## PtAl4Sn [P4/mmm]
PET-OMat-S (machine-learned potential) results
elastic constant C44: 12.04 GPa
Poisson's ratio from the Hill-averaged bulk and shear moduli: 0.411
isotropic aggregate VP: 4.104 km s⁻¹
aggregate shear-wave velocity VS: 1.598 km s⁻¹
Debye temperature derived from elastic moduli: 198.0 K

## AgFe2SbTe4 [Aem2], -2.4% (001) biaxial strain
r2SCAN meta-GGA results
remark: doubtful: it relaxed to a cell whose proportions differ from the given one's by over 8%
magnetization M: 0.0 Bohr magnetons per atom

## BaCaPb4 [Pnma]
r2SCAN meta-GGA results
atomic volume: 34 Å³ per atom

## In3Al2B3P8 [P222], +2% biaxial strain in the (010) plane
HSE06 hybrid DFT results
theoretical direct gap Eg,dir: 1.459 eV

## CSe2 [P42/mnm], at 4 GPa
HLE17 results
theoretical energy band gap: 1.8 eV

## orthorhombic WP
HSEsol results
DOS near EF (about ±0.2 eV): 0.288 states/eV per atom

## Sr2HgPBi [P21/m]
DFT-LDA results
enthalpy of formation: -0.9 eV/atom

## Sc4CoCu3 [P4/mmm]
r2SCAN meta-GGA results
enthalpy of formation: -0.3 eV/atom

## C4H8N3O4P [P1]
rVV10 results
remark: doubtful
orientationally averaged effective hole mass (harmonic average): 5.474 m_0

## TiAg2Al [P4/mmm]
GGA-PBEsol results
remark: without LO-TO splitting
ω_max(Γ): 246 cm^-1

## FeCoSn [P3m1]
SOGGA11 results
DOS near EF (about ±0.2 eV): 0.506 states/eV per atom
spin polarization P close to the Fermi level: 10.63 %
maximum site-projected spin moment: 2.731 μB

## LiH3N3C3S3Cl [R3m]
GGA-PBEsol results
enthalpy of formation: -0.3 eV/atom

## BaAg2 [P6/mmm]
r2SCAN meta-GGA results
lattice constant a: 4.868 Å
c lattice constant: 4.336 Å
mass density: 6.587 g/cc
mean nearest-neighbour (NN) spacing: 3.057 Å

## Ta4V3W [P4/mmm]
PET-OMAD-S (machine-learned potential) results
enthalpy of formation: 0.0 eV/atom

## Pt2NiAl3 [Fmmm]
DFT-LDA results
remark: doubtful: it includes the strain energy of another functional's geometry
enthalpy of formation: -0.6 eV/atom

## Y2Hf3NbRh6 [I4mm]
r2SCAN meta-GGA results
theoretical energy band gap: 0.0 eV

## LaY2B6 [R-3m], (0001) biaxial strain, ε∥ = +3%, ε⊥ = 0
GGA-PBEsol results
DOS near EF (about ±0.2 eV): 0.434 states/eV per atom
average in-plane normal stress (+ tensile, − compressive): 7.302 GPa

## CsH2PO4 [Fdd2]
HSE06 hybrid DFT results
mass density: 3.163 g/cc
mean nearest-neighbour (NN) spacing: 1.466 Å
lattice constant a: 10.93 Å
b: 11.39 Å
c lattice constant: 7.753 Å
avg. NN distance at the Cs site (8 neighbors): 3.217 Å
experiment: CsH2PO4 (P21/m): density = 3.304 g/cm³ (298 K)

## Hf5VC6 [C2/m]
MVS results
theoretical energy band gap: 0.0 eV

## ScFeSb [P63mc]
GGA-PBEsol results
atomic volume: 18 Å³ per atom

## Mo3TiSe4Te4 [Pm]
r2SCAN+rVV10 results
theoretical energy band gap: 0.0 eV

## HfN [P63/mmc], relaxed from P63/mmc
vdW-DF-cx results
remark: doubtful: it includes the strain energy of another functional's geometry
enthalpy of formation: -2.0 eV/atom
experiment: HfN (Fm-3m): formation enthalpy = -369.3 kJ/mol, or -1.914 eV/atom (298 K)

## LuAlB2O6 [R-3]
r2SCANh results
theoretical direct gap Eg,dir: 7.556 eV

## HfZrSnTe6 [P3m1]
vdW-DF3-opt1 results
theoretical energy band gap: 0.0 eV